{"formula": "SrBi2O6", "sg": "P-31m, no. 162", "case": "[11-20] axis strained uniaxially by +3%", "xc": "evGW0@PBEsol", "E_onset (α = 10 μm⁻¹) [eV]": 3.514, "optical reflectivity at a wavelength of 589 nm [%]": 12.39, "real refractive index (589 nm)": 2.086, "589 nm extinction coefficient": 0.000, "real refractive index (193 nm)": 2.023, "193 nm extinction coefficient": 0.595}
{"formula": "MgMnCuPt", "sg": "F-43m, no. 216", "xc": "LDA (VWN)", "remark": "not the ground state", "net spin moment [μB/atom]": 0.99}
{"formula": "Ti2Hf2O7", "sg": "C2/m, no. 12", "xc": "DFT-PBEsol", "remark": "doubtful: it relaxed to a cell whose proportions differ from the given one's by over 8%", "net spin moment [μB/atom]": 0.18}
{"formula": "Ti2Rh2In", "sg": "P4/mbm", "xc": "DFT-PBEsol", "ΔHf [eV per atom]": -0.64}